First-principles data

CaAuP [P63/mmc], holes by r2SCAN with spin–orbit coupling (remark: The undoped crystal's own electrons and holes change the coefficient by 10 μV/K or more up to 10²⁰ per cm³ at 300 K, up to 10²⁰ at 600 K and up to 10²⁰ at 900 K, and the second set's often at heavier doping and lower temperature too. Those values, of which some even have their sign reversed, hang on the overlap, and on giving electrons and holes the same relaxation time. r2SCAN can close a real gap) → Seebeck coefficient at 600 K (doping 1e+18 per cm³) -27 μV/K, Seebeck coefficient at 600 K (doping 1e+19 per cm³) -25 μV/K, Seebeck coefficient at 600 K (doping 1e+20 per cm³) -7 μV/K, Seebeck coefficient at 600 K (doping 1e+21 per cm³) 36 μV/K
paraelectric Al<sub>2</sub>BaO<sub>4</sub> by r2SCAN → nearest neighbours (Al–O) 1.74 Å, nearest neighbours (Ba–O) 2.89 Å